{"formula": "triclinic GaBi2SbTe6", "sg": "P1, triclinic", "xc": "PET-OMat-S (machine-learned potential)", "remark": "doubtful: it includes the strain energy of another functional's geometry", "energy difference ΔE with respect to the Pm arrangement having 30% dissimilar-atom pairs [meV/atom]": -16.42}